Calculated properties

| Crystal | Space group | System | Theory | Remark | Result |
|---|---|---|---|---|---|
| trigonal Al2N3Y(10-10) surface | P-3m1 | 5.4 Å thick film | DFT (r2SCAN) | doubtful: it includes the strain energy of another functional's geometry | specific surface energy 2.85 J/m² |
| orthorhombic TiW | Cmmm | - | SCAN | - | N(E) within ~0.4 eV of EF 1.196 states/eV per atom |
| NbWSe4 | P-6m2 | neutral Cu interstitial, under -2.4% of biaxial strain in the (0001) plane, 24-atom cell, from the pure elements | PET-OMat-S (machine-learned potential) | doubtful: it includes the strain energy of another functional's geometry | E_form 1.04 eV |
| alpha-C2N3Rb(010) surface | - | 9.8 Å thick film | HSE06@PBE | - | electron affinity (EA) 1.39 eV |
| In2Ga4N3As3 | P3m1 | C substituting for N (site 3 of 3), 16.7% C | PBE+D3(BJ) | - | N(E) within ~0.4 eV of EF 0.161 states/eV per atom |
| inverse Heusler CoMn2Si(110) surface | - | 4.0 Å thick film | DFT-PBE | - | average nearest-neighbour interatomic distance 2.410 Å; slab thickness d between the centres of the outermost atoms 2.929 Å; minimum nearest-neighbour distance 2.351 Å |
| monoclinic BiBr3 | C2/m | - | r2SCAN+D3(BJ) | - | effective mass of electrons 0.67 m₀ |
| monoclinic ordered Ge0.5Si2.5N4 | Pm | neutral point defect Ar_i, 28-atom supercell | DFT-PBEsol | - | calculated widest DOS gap near the Fermi level EF 3.851 eV; calculated ε(lowest unoccupied) − ε(highest occupied) 3.851 eV |
| GeSi3 | P3m1 | (11-20) surface, 11.7 Å film, hydrogen-capped | DFT-PBE | - | ionisation energy 4.57 eV |
| GeS2Se4Sn3Te2 | - | sheet | DFT (LDA) | - | N(E) within ~0.4 eV of EF 0.223 states/eV per atom |
| orthorhombic AlGa2InP4 | Amm2 | neutral point defect Al_In, 32-atom supercell | PBEsol+D3(BJ) | - | calculated widest DOS gap near the Fermi level EF 1.211 eV; calculated ε(lowest unoccupied) − ε(highest occupied) 1.211 eV |
| rock-salt CdS | Fm-3m | neutral point defect Cd_i, sulfur-rich, 32 atoms/cell | DFT-PBEsol | - | E_form 3.23 eV |
| orthorhombic AlAs5B4 | Imm2 | - | DFT-PBE | - | volume 15.7 Å3/atom |
| LiNbO3-type O3TiZn | - | point defect Al_Zn, 25% Al doping | mBJ | - | total magnetic moment per cell 1 Bohr magnetons; highest spin moment of any atom 0.419 Bohr magnetons |
| Bi3SbSe3Te3 | Cm | - | PBE+D3(BJ) | - | D_calc 7.450 g cm⁻³; average nearest-neighbour interatomic distance 2.928 Å; lattice constant a 19.77 Å; unit-cell edge length b 4.238 Å; c-axis length 7.338 Å; ∠(a, c) of the conventional cell 97.13 degrees |
| InAlPSb | R3m | (11-20) surface, 4.3 Å film | DFT-PBEsol | - | electron affinity (EA) 3.73 eV |